{"formula": "Y2Bi2Se3Te3", "sg": "No. 8", "case": "(100)-plane biaxial strain: -4.5%", "xc": "r2SCAN+D3(BJ)", "calculated smallest direct gap [eV]": 1.289}
{"formula": "In4SeS3", "sg": "No. 156", "xc": "revPBE+D3(BJ)", "calculated band gap [eV]": 0.85}
{"formula": "Ti4VCrC4", "sg": "No. 12", "case": "-3.6% biaxial strain in (001), no Poisson relaxation", "xc": "r2SCAN", "density of states within about 0.2 eV of the Fermi level [states/eV per atom]": 0.443}
{"formula": "NiCuAl2", "sg": "P4/mmm", "case": "+1% biaxial strain in the (001) plane", "xc": "MACE-MPA-0 (machine-learned potential)", "volume [Å³ per atom]": 12.5}